First-principles data

Al,V-codoped polar orthorhombic ZrO2 (Pca2₁) with 3.12% Al and 3.12% V on the cation sites, unstressed, one Zr30AlVO64 special quasi-random structure, single-domain, long axis labelled 1, positive 3 along the polarization relative to the fluorite parent phase by LDA (remark: not checked against measurements) → elastic stiffness constant C11 352 GPa, elastic stiffness constant C22 373 GPa, elastic stiffness constant C33 372 GPa, elastic stiffness constant C23 128 GPa, elastic stiffness constant C13 115 GPa, elastic stiffness constant C12 141 GPa
Ni2Si (Pnma), Pd migration by the vacancy mechanism, on Ni's site, paired with a vacancy of Ni, axes b < a < c by r²SCAN (remark: this method missed its lab check) → activation energy for diffusion with a frozen-in vacancy concentration 1.28 eV
amorphous indium gallium zinc oxide with an atomic ratio of In:Ga:Zn = 2:3:1, O atom (bonded to 2 Ga and 1 Zn; 3.76 Å from the defect) at an O vacancy holding one H (charge +1; as H on metal; the missing O was bonded to 2 Ga and 1 Zn; nearest metals Ga at 1.7 Å, Zn at 2.2 Å, Ga at 2.2 Å, Zn at 2.8 Å and Ga at 3.2 Å) by r²SCAN (remark: not checked against measurements; a learned potential made the glass; includes a lasting rearrangement of the glass; without the cell's charged background, about 0.2 eV higher per unit of positive charge; with the core hole its sign may differ) → initial-state O 1s core-level binding energy shift relative to the O average in the defect-free film 0.04 eV, O 1s binding energy shift without final-state effects, relative to the same atom in the absence of the defect 0.18 eV
added boron atom in amorphous WSi2, not ZPE-corrected, mean across cells by PBEsol on rescaled r2SCAN geometries (remark: not checked against measurements; for H in metallic glasses such barriers are mostly above the measured ones; a learned potential made the glass) → activation energy of permeation per atom, relative to α-rhombohedral B 1.76 eV
m-hafnium(IV) oxide, zirconium–copper defect pair (Zr_Hf–Cu_i), in the q = +3 charge state by r²SCAN → Hf Bader charge (one atom, 2.7 Å from the defect center) 2.67 e, O Bader charge (one atom, 3.0 Å from the defect center) -1.16 e, Bader charge of one O atom 3.1 Å from the defect center (lower value of the 2 types at that distance) -1.36 e, q_Bader(O) for one atom 3.1 Å from the defect center (higher of 2 distinct values at this distance) -1.29 e, O Bader charge (one atom, 3.4 Å from the defect center) -1.36 e, O Bader charge (one atom, 3.5 Å from the defect center) -1.34 e
a-Si2N2O (1.7 NH2 nm⁻², 3.4 OH nm⁻², 3.4 NH nm⁻²), etch step (*N)(*O)2Si(NH2) + HF(g) + NH3(g) → (*N)(*O)SiF(NH2) + *OH + NH3(g) (HF breaking the Si-O back bond, with NH3 as the proton's relay), reacting Si: initial d(Si-O) = 1.63, 1.64 Å, d(Si-N) = 1.71, 1.72 Å, 1.63 Å bond broken, 1.18 nm² supercell by rev-vdW-DF2//r2SCAN+rVV10 (remark: not checked against measurements; its edge-sharing tetrahedra may be unusually reactive; one patch of a glass that a learned potential made; one site of one small amorphous model; the surface is metastable, as it has a lower form) → reaction energy from separated reactants to separated products -0.27 eV, reaction energy before product desorption (relative to isolated reactants) -1.12 eV
a-InZnO (In:Zn = 1:1), O atom (neighbours Zn at 1.93 Å (which has 4 O), In at 2.16 Å (6 O), In at 2.21 Å (5 O), In at 2.23 Å (5 O); 2.73 Å from the defect) at an O vacancy holding one H (charge +1; as H on metal; the missing O was bonded to 2 In and 2 Zn; nearest metals Zn at 1.9 Å, In at 2.1 Å, Zn at 2.6 Å, In at 3.0 Å and In at 3.6 Å) by LAK on r2SCAN geometries (remark: such values missed their lab check; a learned potential made the glass) → nuclear quadrupole coupling constant C_Q of ¹⁷O -1.51 MHz, asymmetry parameter η of the electric field gradient tensor 0.69
an O vacancy near the interface of GeO2 on Ge(001), 1.9 Å into the amorphous GeO2 from interface 1, total charge 0, reaction: Ge-Ge + H2O → Ge-OH + H-Ge by r2SCAN+rVV10 (remark: one path at one site in one model; may include a change elsewhere in the stack; the products have a lower arrangement; not checked against measurements) → Ea,rev 0.98 eV, energy change of the reaction (products minus reactants) 0.66 eV
aluminium nitride (AlN), scandium–vacancy defect pair (Sc_Al–v_N), charge -1, spin 1, about Cs symmetry, nucleus: Al with 3 N at 1.92 to 1.94 Å, 2.87 Å from the atom with the most spin, mean of 2 alike by r2SCAN on HSE06 geometries (remark: the isotropic part lacks core polarization) → isotropic ²⁷Al HFCC 131 MHz, ²⁷Al anisotropic hyperfine constant b (A∥ = a + 2b) 8.99 MHz
Zr_i in amorphous Ta39Al14N47, starting positions at the largest voids, after relaxation, mean over sites by r²SCAN (remark: this method missed its lab check; a learned potential made the glass; some hops end in hardly any well; other atoms move most in some hops; single hops understate the barrier to diffusion) → activation energy of the lowest-barrier elementary jump 2.89 eV, saddle-point solution energy of the lowest-barrier hop vs. bulk Zr 2.43 eV
tetragonal (P42/nmc) Hf0.75Zr0.25O2 with Si on 6.25% of the cation sites, stress-free, one quasi-random Hf23Zr7Si2O64 cell by LDA (remark: not checked against measurements; the tetragonal cell is distorted, and is tetragonal only on average; the cell is held, and may deform if free) → average ion-clamped dielectric constant ε∞ 5.15
SiH2Cl2 on NiSi(111) with mixed Ni/Si termination and a Me-amd precoverage of 1.9 per nm², 1.54 nm² cell, Me-amd: N,N'-dimethylacetamidinate by rev-vdW-DF2 (remark: this method missed its lab check on clean surfaces; an adsorbed state may be short-lived; the search may have missed a lower arrangement of the layer; the clean surface's cell may differ in width) → ΔΔE_ads vs. clean surface (positive = weaker binding) -0.17 eV
an extra Rh atom in amorphous TiSi2O6, charge +1, Fermi level at mid-gap, mean over cells' lowest sites by DD-PBE0 on r2SCAN geometries (remark: not checked against measurements; a learned potential made the glass; the glass settled further in some cells) → solution energy relative to a free rhodium atom -3.12 eV
MoSi2 (I4/mmm), interstitial B next to a vacancy of Mo, in a hole beside the vacant site by PBEsol + defect scattering theory (remark: not checked against measurements; only the initial slope, as a whole at.% may add far less) → average residual resistivity per at.% over crystal directions, dilute limit 382 μΩ cm per at.%
N substituting for O, with H added, near the a-Al2O3/a-InGaZn4O7 interface, in the amorphous InGaZn4O7, 6.4 Å away from interface 1 by HISS (remark: one site in one model; a nearby site is lower; a lower state of another sort isn't counted; includes a wider rearrangement of the stack; an unsure charge correction; not checked against measurements) → hydrogen binding energy (positive when bound, relative to the free atom) for EF at the top of the valence band of amorphous InGaZn4O7 5.58 eV
elemental ruthenium (Ru) (P63/mmc, hexagonal), interstitial N paired with Mn substituting for Ru, supercell size: 96 sites by r²SCAN (remark: not checked against measurements; the functionals find different magnetic states; only an order of magnitude, with no vibrational entropy) → log10 of the equilibrium association constant K = [XY]/([X][Y]) in dilute solution at 100 °C (pair and free-solute concentrations per host atom) 8.3, log10 of the equilibrium association constant K = [XY]/([X][Y]) in dilute solution at 400 °C (pair and free-solute concentrations per host atom) 4.9
SrO-terminated tetragonal SrTiO3(001), hydroxylated and reconstructed, with bridging OH (two Sr each) and lattice OH, and Cl in place of 6.6 OH per nm², removal of one surface atom as TiCl4(g), in-plane supercell area: 1.21 nm2 by HSE06//r2SCAN+rVV10 (remark: not checked against measurements; a rebuilt layer, which a real surface needn't reach; an upper bound) → energy cost of removal at the easiest site found, with any ligands abstracted from the surface 7.44 eV
gas-phase DEA channel NbCl5(py) + e⁻ → NbCl5⁻ + py, py: pyridine by B2GP-PLYP-D3(BJ)//ωB97X-D3(BJ) (remark: not checked against measurements) → minimum energy thermochemically required for the reaction at 0 K -1.81 eV
bare InAs(110) surface, etch step *InCl + Cl2(g) → *InCl-Cl + Cl (on 1 As), where Cl is shared with In (Cl2 splitting its Cl-Cl bond; once the site has reacted with 1 Cl2), in-plane supercell area: 1.57 nm2 by HSE06-D3(BJ)//r2SCAN+rVV10 (remark: not checked against measurements; other bonds change too) → E_product − E_reactants for the same dissociation (reactants separated, product the lowest in energy found and possibly bonded otherwise than written) -2.62 eV
Si on C's site near the interface of nitrided SiO2 on the polar faces of 4H-SiC, 0.7 Å into the 4H-SiC from interface 1, the Si face, (0001), of 4H-SiC against nitrided SiO2, at a site bonded to 4 Si by HISS (remark: one site in one model; shallow levels aren't counted; includes a wider rearrangement of the stack; its rebonding leaves an atom further out short of a bond) → lowest-formation-energy charge state with the Fermi level at the valence band edge of 4H-SiC 4 e, stable charge state at the CBM of 4H-SiC 0.00 e
intermediate in the insertion reaction RhCl3 + GeH2 → Rh(GeH2Cl)Cl2 in the gas phase, on the singlet surface, new bonds made with the old ones still present by ωB97M-V//ωB97X-D3(BJ) (remark: not checked against measurements; a ground state's spin is unsure) → enthalpy minus the summed enthalpies of the isolated reactants, all at 298 K -319.1 kJ mol⁻¹
bare (111) surface of cubic bixbyite In2O3, C atom (bonded to 3 H and N; one of 2 alike) of intact adsorbed SiMe3(NMe2), coverage 0.56 × 10¹⁴ cm⁻² by HSE06 ΔSCF on r2SCAN+rVV10 geometries (remark: not checked against measurements) → C 1s binding energy shift vs. C bound to 3 H and N in gas-phase DMATMS 0.30 eV
ML WSe2, one impact of a neutral 25 eV Kr atom, incident along the normal, aimed at a point 0.1 Å from the highest W atom, on a line that passes 1.84 Å from Se at the top and 1.87 Å from Se at the top, slab at 0 K by r2SCAN molecular dynamics (remark: not checked against measurements; a longer run might end differently; one trajectory, not a mean) → number of substrate bonds left broken 0.00
F adatom on free-standing monolayer SnSe (puckered) by HSE (remark: not checked against measurements) → neutral defect formation energy referenced to F2 gas -2.27 eV